First-principles data

With DFT (PBEsol), we obtain for C substituting for B in TaAlB in C2/c (1 in 10) a DOS within ~0.4 eV of E_F of 0.339 states/eV per atom.
With r2SCAN meta-GGA, we obtain for VSiC2 in P3m1 a DOS within ~0.4 eV of E_F of 0.354 states/eV per atom.